First-principles data

trigonal Zn₂Ni₂LaMg [P-3m1] / GGA-PBEsol / lowest q = 0 optical phonon frequency ν_opt (minus sign if imaginary): 76.32 cm⁻¹
hexagonal AlAgNiZr [P-6m2] / EAM (force field) / lowest q = 0 optical phonon frequency ν_opt (minus sign if imaginary): 75.71 cm⁻¹
NaLi2BiBr6 [R3] / r2SCAN meta-GGA / lowest q = 0 optical phonon frequency ν_opt (minus sign if imaginary): 48.88 cm⁻¹
orthorhombic aluminium tetraoxycarbide (Al₄CO₄) [Cmc2₁], +0.75% [001] uniaxial strain / r2SCAN meta-GGA / lowest q = 0 optical phonon frequency ν_opt (minus sign if imaginary): 158.7 cm⁻¹
monoclinic SnCaCu₂SSe₃ [Cm] / MACE-MPA-0 (machine-learned potential) / lowest q = 0 optical phonon frequency ν_opt (minus sign if imaginary): 43.65 cm⁻¹
polar orthorhombic hafnium(IV) oxide [Pca2₁], sheared by +2.4% between the [100] and [010] axes / GGA-PBEsol / lowest q = 0 optical phonon frequency ν_opt (minus sign if imaginary): 118.5 cm⁻¹ / one-third of the trace of the high-frequency dielectric tensor: 5.133 / mean long-wavelength refractive index: 2.266 [experiment: unstrained HfO2 (phase not stated): electronic permittivity 4 (from refractive index squared), refractive index 2.08 (at 480 nm)]
orthorhombic TaZrCo₄Si₄ [Cmmm], under biaxial strain of +0.8% in the (001) plane / r2SCAN meta-GGA / lowest q = 0 optical phonon frequency ν_opt (minus sign if imaginary): 103.7 cm⁻¹
orthorhombic MoHfGe [Pnma], under biaxial strain of +1% in the (010) plane / r2SCAN meta-GGA / lowest q = 0 optical phonon frequency ν_opt (minus sign if imaginary): 82.37 cm⁻¹
Zr2InN [P63/mmc], -1.5% biaxial strain in the (0001) plane / r2SCAN meta-GGA / lowest q = 0 optical phonon frequency ν_opt (minus sign if imaginary): 65.67 cm⁻¹
tetragonal Fe₂Na₂OS₂ [I4/mmm] / r2SCAN meta-GGA / lowest q = 0 optical phonon frequency ν_opt (minus sign if imaginary): 44.95 cm⁻¹
AgPtCu [P4/nmm] / EAM (force field) (remark: doubtful: it relaxed to a cell whose proportions differ from the given one's by over 8%) / lowest q = 0 optical phonon frequency ν_opt (minus sign if imaginary): 49.77 cm⁻¹
Mg2Cd3S3Te2 [R3m], -1.6% uniaxial strain along [11-20] / GGA-PBEsol / lowest q = 0 optical phonon frequency ν_opt (minus sign if imaginary): 22.65 cm⁻¹
tetragonal CdAg₂Se₄ [I4₁/a], pressure: 8 GPa / MACE-MPA-0 (machine-learned potential) / lowest q = 0 optical phonon frequency ν_opt (minus sign if imaginary): -26.34 cm⁻¹
tetragonal SnCdK₂O₄ [I-4] / MACE-MPA-0 (machine-learned potential) (remark: doubtful: it relaxed to a cell whose proportions differ from the given one's by over 8%) / lowest q = 0 optical phonon frequency ν_opt (minus sign if imaginary): 74.09 cm⁻¹
Pt3Pb [Pm-3m], on the lattice of Pt3Al / PET-MAD-S 1.6 (machine-learned potential) / lowest q = 0 optical phonon frequency ν_opt (minus sign if imaginary): 134.3 cm⁻¹
TaMo6 [R-3m] / GGA-PBEsol / lowest q = 0 optical phonon frequency ν_opt (minus sign if imaginary): 156.5 cm⁻¹ / 300 K lattice-scattering resistivity in the basal plane: 6.235 μΩ cm / e-ph resistivity at 300 K (I ∥ c): 5.615 μΩ cm / electron-phonon coupling constant λ: 0.308 / mean free path l_e of conduction electrons at 300 K: 14.71 nm